Computed values

PBEsol on r2SCAN+rVV10 geometries gives a freestanding ZrO$_2$ membrane with (001) faces and 6 cation layers, derived from the monoclinic P21/c polymorph (2×1 cell, bare, 1 Ce_Zr per 54 Å² cell, dopants in the outermost cation layer) (remark: the same calculation in r2SCAN+rVV10 missed its lab check) a segregation energy from the film's middle (negative if favorable) of -0.789 eV per Ce.